Simulation summary

When the reaction Zr(CH3)(Cp)* → Zr(CH3)* + (Cp)* on Si-terminated ZrSi2(021) (axes c < a < b) is calculated with harmonic transition-state theory on rev-vdW-DF2 (remark: this method missed its lab check on barriers), the log10 k_fwd (s⁻¹) at 200 °C is -7.7, the log10 k_fwd (s⁻¹) at 300 °C is -3.8, the log10 k_fwd (s⁻¹) at 400 °C is -1.1 and the log10 of the reverse rate constant in s⁻¹ at 300 °C, per site at unit coverages is 4.9.

We ran harmonic transition-state theory on r2SCAN+rVV10//rev-vdW-DF2 on the dissociation step c-CH(SiH2)CHCHCHCH(ad) → c-C5H5(ad) + SiH2(ad) on the Si-terminated (011) face of MnP-structured RhSi (axis convention b < a < c) (remark: the same calculation in rev-vdW-DF2 missed its lab check on barriers) and found that its log10 k_fwd (s⁻¹) at 200 °C is 4.8, its log10 k_fwd (s⁻¹) at 300 °C is 6.4, its log10 k_fwd (s⁻¹) at 400 °C is 7.6 and its log10 of the reverse rate constant in s⁻¹ at 300 °C, per site at unit coverages is 10.7.

When IrCl(CO)3* + Si(CH3)3* → Ir(CO)3* + SiCl(CH3)3* on Ir(111) is calculated with harmonic transition-state theory on rev-vdW-DF2 (remark: this method missed its lab check on barriers), the base-10 logarithm of the per-site forward rate constant in s⁻¹ at 200 °C and unit coverages is -1.0, the base-10 logarithm of the per-site forward rate constant in s⁻¹ at 300 °C and unit coverages is 1.4, the base-10 logarithm of the per-site forward rate constant in s⁻¹ at 400 °C and unit coverages is 3.1 and the log10 of the reverse rate constant in s⁻¹ at 300 °C, per site at unit coverages is 4.7.

When the surface reaction HCl(ads) → Cl(ads) + H(ads) on Ru(0001) is calculated with harmonic transition-state theory on RPBE//rev-vdW-DF2 (remark: no saddle was found on the path; the reactant is unbound in this method, so this means little), the log10 k_fwd (s⁻¹) at 200 °C is 13.0, the log10 k_fwd (s⁻¹) at 300 °C is 13.1 and the log10 k_fwd (s⁻¹) at 400 °C is 13.1.